First-principles data

r2SCAN on HSE06 geometries run on cubic Y2O3 in Ia-3, Ca on Y's site next to Hf on Y's site, charge -1, spin 1/2, on the Y site with 6 O at a mean 2.28 Å and the Y site with 6 O at a mean 2.28 Å, about C1 symmetry, nucleus: Y with 6 O at 2.27 to 2.35 Å, with the most spin (remark: hardly checked against measurements for such a metal; the orbital term is left out, and may be large; the isotropic part lacks core polarization) finished: isotropic ⁸⁹Y hyperfine coupling a = -42.9 MHz, axial ⁸⁹Y hyperfine coupling b (A∥ = a + 2b) = -2.01 MHz
HSE06 run on monoclinic ZrO2 in P21/c, Ta on Zr's site next to Y on Zr's site, charge -1, spin 1/2, about C1 symmetry, nucleus: Y with 7 O at 2.18 to 2.37 Å, part of the defect, 3.34 Å from the atom with the most spin (remark: hardly checked against measurements for such a metal; the isotropic part lacks core polarization) finished: isotropic ⁸⁹Y hyperfine coupling a = -1.18 MHz, axial ⁸⁹Y hyperfine coupling b (A∥ = a + 2b) = -0.16 MHz
HSE06 run on monoclinic HfO2 in P21/c, Nb on Hf's site next to Y on Hf's site, charge +1, spin 1/2, about C1 symmetry, nucleus: Y with 7 O at 2.16 to 2.37 Å, part of the defect, 2.37 Å from the atom with the most spin (remark: the isotropic part lacks core polarization) finished: isotropic ⁸⁹Y hyperfine coupling a = 2.88 MHz, axial ⁸⁹Y hyperfine coupling b (A∥ = a + 2b) = -0.16 MHz
PBEsol on HSE06 geometries run on zircon (ZrSiO₄), Y_Zr, charge 0, spin 1/2, about C1 symmetry, nucleus: Y with 8 O at 2.22 to 2.39 Å, part of the defect, 4.83 Å from the atom with the most spin (remark: the defect's images may have set the spin's place; the isotropic part lacks core polarization) finished: isotropic ⁸⁹Y hyperfine coupling a = -1.09 MHz, axial ⁸⁹Y hyperfine coupling b (A∥ = a + 2b) = -0.94 MHz